DFT results

pristine (0001) facet of β-phase Si$_{3}$N$_{4}$, C atom (in C2H5; bonded to 3 H and C; one of 3 alike) of reacted AlEt3 (split into Al (on N) and 3 × C2H5 (on Si)), adsorbed at an areal density of 0.67/nm²
functional: r2SCAN ΔSCF on r2SCAN+rVV10 geometries
remark: not checked against measurements; the surface is metastable, as it has a lower form; other products may be lower
C 1s binding energy shift relative to C bonded to 3 H and C in gas-phase AlEt3: -0.57 eV
initial-state component of the C 1s core-level binding energy shift, referenced to C bonded to 3 H and C in isolated gas-phase AlEt3: 0.56 eV
CLS_FS of C 1s with respect to C bonded to 3 H and C in gaseous AlEt3: -1.13 eV

monoclinic Al-Mo compound Al$_{8}$Mo$_{3}$ (space group C2/m), N$_\text{i}$–V$_\text{Mo}$ complex, V_Mo on the 2a site, β = 101° setting
functional: r2SCAN + defect scattering theory
remark: not checked against measurements; only the initial slope, as a whole at.% may add far less; may not be converged with the cell's size
direction-averaged residual resistivity per atomic percent in the dilute limit: 2270 μΩ cm per at.%
dilute-limit defect resistivity per at.% for current along a: 1920 μΩ cm per at.%
residual resistivity increase per at.% of defects along [010], dilute limit: 3430 μΩ cm per at.%
specific residual resistivity along the c axis (dilute limit): 1660 μΩ cm per at.%

polar orthorhombic HfO$_{2}$ (space group Pca2$_{1}$), W$_\text{Hf}$ center, overall spin moment 3 μB when the defect charge is -1, 2 μB when it is -2
functional: r2SCAN meta-GGA
remark: one charge is never the lowest (negative U); such barriers missed their lab check, and real ones can be far lower
classical hole capture barrier at charge -2 from the configuration coordinate diagram: 2.44 eV

a-InGaZnO$_{4}$ (6.9 OH/nm²), band of the Ga-O stretch of O bonded to two Ga and In (mixed with the In-O stretch of O bonded to two Ga and In; one mode per cell) at the reacting site after the step O-GaMe2* + H2O → O-GaMe(OH)* + CH4 (earlier: GaMe3 binds at O-H and loses Me as CH4), slab model with a cell area of 1.2 nm²
functional: DFT (PBEsol)
remark: one small patch, and a learned potential made the glass; the product may have lower forms
average length of the bonds undergoing the stretching vibration: 1.885 Å

α-cristobalite SiO$_{2}$(101) with a single-silanol density of 4.9 nm⁻², reaction O-SiH2(NEt2)* + NH2 → O-SiH2(NEtCHMe)* + NH3 (hydrogen abstraction by a radical; following O-H* + SiH2(NEt2)2 → O-SiH2(NEt2)* + HNEt2; the grafted Si is bonded to one O of the surface), computational cell spanning 1.63 nm^2
functional: transition-state theory on HSE06-D3(BJ)//r2SCAN+rVV10
remark: not checked against measurements; depends by tenths of an eV on whether the radical is hydrogen-bonded; depends on whether the radical takes a hydrogen bond
log10 of the first-order rate constant in s⁻¹ for barrier crossing from the adsorbed state at 100 °C: 9.2
log10 of the first-order rate constant in s⁻¹ for barrier crossing from the adsorbed state at 200 °C: 10.1

fluorinated wurtzite ZnO(10-10) with 11.9 F per nm², Zr atom (in Cl3Zr; bonded to 3 Cl, and to 2 F and O of the surface) of reacted ZrCl4 (split into Cl3F2Zr (with F2 from the slab, on O and Zn) and Cl (on Zn)), adsorbed at an areal density of 0.75/nm²
functional: r2SCAN on r2SCAN+rVV10 geometries
remark: the surface is metastable, as it has a lower form; other products may be lower; less sure, as electrons probably drifted into a level that the hole pulls down
Q$_{Bader}$ of Zr (final state, incl. core-hole charge): 2.57 e
number of electrons gained by the adsorbate on core-hole formation from Bader analysis, which overestimates the charge transfer: 0.53

vitreous TiSi$_{2}$O$_{6}$, one NH3 molecule, at one cell's bottleneck, in a ring of 1 Ti, 5 Si and 6 O atoms, centred 1.66 Å from the nearest atom of the undisturbed glass, closest contact H to O 1.76 Å, at the transition state
functional: r2SCAN+rVV10
remark: a learned potential made the glass; one of the path's saddles is unconfirmed, so the barrier may be too low; a lower path may be missing
net Bader charge on the molecule: 0.09 e
internuclear distance of the longest bond in the molecule: 1.022 Å
max. atomic displ. (host atoms): 0.87 Å
distortion energy of the glass matrix: 1.41 eV

atomic Al adsorbed on Al/Ir-terminated IrAl(110) precovered with 7.8 Cl per nm², periodic surface cell of 1.02 square nanometres
functional: r2SCAN+rVV10//rev-vdW-DF2
remark: the same calculation in rev-vdW-DF2 missed its lab check on clean surfaces; the surface itself rearranges; the layer rearranges into a higher form than its reference, and a lower one may exist; an adsorbed state may be short-lived
ΔE$_{form}$ vs. Al(s): 1.16 eV
ΔE$_{ads}$ relative to the clean surface (positive = weaker adsorption): 2.07 eV

amorphous-phase Ga$_{2}$O$_{3}$, Ga atom (bonded to 4 O; 3.43 Å from the defect) (the higher in coupling of 2 such) at an O vacancy with one H 2.4 Å away (charge -1; as H on metal; the missing O was bonded to 4 Ga; the metals nearest to the vacant site are Ga at 1.2 Å, Ga at 1.5 Å, Ga at 3.2 Å, Ga at 3.4 Å and Ga at 3.4 Å)
functional: HSE06 on r2SCAN geometries
remark: such values missed their lab check; a learned potential made the glass; metals trap two of the electrons
⁷¹Ga quadrupole coupling constant (C_Q): 10.0 MHz

amorphous In-Zn mixed oxide with a molar In-to-Zn ratio of 1:1, Zn atom (bonded to 4 O; 3.96 Å from the defect) at interstitial H (charge +1; as a hydroxyl; nearest metals Zn at 2.5 Å, Zn at 2.5 Å, In at 2.6 Å, Zn at 2.9 Å and Zn at 2.9 Å)
functional: HSE06 on r2SCAN geometries
remark: such values missed their lab check; a learned potential made the glass
⁶⁷Zn quadrupolar coupling constant C_Q: -27.7 MHz

Cl on the Ni site at the Pnma NiSi(010)/bilayer graphene coincidence interface, most open Ni site, substitutional, solute density 1 per 1.13 nm², matching ratio 4:21 surface cells, θ = 12.6°, graphene strain of 2.4% and 1%
functional: r2SCAN+rVV10
remark: not checked against measurements; an idealized interface, with no sites tried inside the graphene; the solute relaxes over 1 Å off that site
segregation energy E$_{seg}$ (zero: solute substituting in bulk NiSi, negative: bound): -5.73 eV

diamond (Fd-3m) with Ge on 1.56% of the C sites (2.8×10²¹ cm⁻³), periodic array of neutral dopants, at the undoped r2SCAN lattice, site symmetry -43m
functional: r2SCAN meta-GGA
remark: not checked against measurements
mean nearest-neighbour distance of germanium: 1.763 Å
distance of Ge from the ideal lattice position: 0.00 Å
average nearest-neighbor distance of the replaced atom in the undoped crystal: 1.541 Å

amorphous In-Ga mixed oxide with a molar In-to-Ga ratio of 1:2, O atom (bonded to 1 In and 2 Ga; 3.85 Å from the defect) at an O vacancy holding two H (charge 0; as two H on metals; the missing O was bonded to 3 Ga; nearest metals Ga at 1.9 Å, Ga at 2.3 Å, Ga at 2.4 Å, Ga at 2.9 Å and Ga at 3.0 Å)
functional: HSE06 on r2SCAN geometries
remark: such values missed their lab check; a learned potential made the glass
¹⁷O NMR quadrupolar coupling parameter C_Q: 5.37 MHz

single Ti atom adsorbed on Cu(100) at a biaxial strain of −1.5%
functional: RPBE
remark: the same calculation in r2SCAN+rVV10 missed its lab check on metal adatoms
adatom binding energy relative to the free atom (negative = bound): -3.073 eV

Si, As$_\text{Si}$–Ni$_\text{i}$ complex, overall spin moment 0 μB when the defect charge is +1, 1 μB when it is 0
functional: r2SCAN meta-GGA
remark: the pair isn't bound at some charges; depends on the cell's size; this method missed its lab check
transition level ε(1+/0) measured from the VBM: 0.74 eV
transition level ε(1+/0) measured down from the CBM: 0.04 eV

near-interfacial oxygen vacancy in the SiO$_{2}$/Ge(001) system, 4.0 Å into the amorphous SiO2 from interface 2, at a site bonded to 2 Si, Fermi level at the VBM of Ge, against O2 molecules
functional: r2SCAN meta-GGA
remark: one site in one model; not checked against measurements
defect formation energy in charge state 0: 5.44 eV